formula  symmetry  system  theory  result
MgIn2Se2S2  R-3m  -  DFT-r2SCAN  calculated density 4.30 g/cm3; decomposition energy (negative if stable) 1 meV/atom; E_coh 3.49 eV per atom
Pr2ZnBi4  No. 115  (112) face  r2SCAN+rVV10  electron work function 4.18 eV
Ga4SnS4  No. 205  -  DFT-r2SCAN  G 30 GPa; Young's modulus (Y) 72 GPa
AgPd5S8  F-43m  -  DFT-r2SCAN  net magnetization 0.00 μB/atom